compound	symmetry	method	remark	highest-frequency Γ mode without LO–TO splitting [1/cm]
ordered GaP$_{0.2}$As$_{0.8}$	Cm, #8	MACE-MPA-0 (machine-learned potential)	without LO-TO splitting	335
SnGe	F-43m	DFT (PBEsol)	without LO-TO splitting	228
Ti3VO8	C2/m	SevenNet-0 (machine-learned potential)	without LO-TO splitting	735
HgY	Pm$\bar{3}$m, #221	DFT (r2SCAN)	without LO-TO splitting	99